First-principles data

tetragonal Ti$_{2}$Ni$_{2}$RhIrAl$_{2}$ (P$\bar{4}$m2) / r2SCAN meta-GGA / energy of formation -0.85 eV per atom
rhombohedral Ag$_{6}$RhF$_{12}$ (R$\bar{3}$) / r2SCAN meta-GGA / elastic constant (C15) -1.2 GPa
triclinic C$_{12}$H$_{12}$N$_{10}$NiO$_{4}$S$_{2}$ (P$\bar{1}$) / r²SCAN+rVV10 shifted to the HSE06 gap / onset of direct absorption at 1 per μm 3.67 eV / computed onset above band gap 0.11 eV / onset of direct absorption at 10 per μm 4.73 eV / direct absorption at 589 nm 0.00 per μm / efficiency of an ideal solar cell 0.5 μm thick by direct absorption 0.6 %
TlRu(SO4)2 (R-3) / r2SCAN meta-GGA / mean Bader charge (Tl) 0.89 e / mean Bader charge (Ru) 1.73 e / mean Bader charge (S) 4.05 e / mean Bader charge (O) -1.34 e
monoclinic Y$_{4}$Co$_{2}$InGe$_{4}$ (C2/m) / r2SCAN meta-GGA / volume 19.9 Å³ per atom
trigonal CsSrLaBr$_{6}$ (P$\bar{3}$1c) / r²SCAN+rVV10 shifted to the HSE06 gap / refractive index at long wavelengths 1.66 / electronic permittivity 2.76 / refractive index at 589 nm 1.69 / birefringence at long wavelengths 0.008 / birefringence at 589 nm 0.009 / Abbe number 37
tetragonal Ti$_{2}$Au$_{6}$Al (P4$_{2}$/mnm) / r2SCAN meta-GGA / electrons per atom (filled shells, Ti 3d) 2.9 / band centre from the Fermi level (filled shells, Ti 3d) -2.29 eV / electrons per atom (filled shells, Au 5d) 9.6 / band centre from the Fermi level (filled shells, Au 5d) -5.29 eV / electrons per atom (filled shells, Al 3p) 2.7 / band centre from the Fermi level (filled shells, Al 3p) -4.56 eV
Pt2HfSi (Cmcm) / r2SCAN meta-GGA / states at Fermi level with spin-orbit coupling 0.33 per eV per atom / cohesive energy with spin-orbit coupling 6.32 eV/atom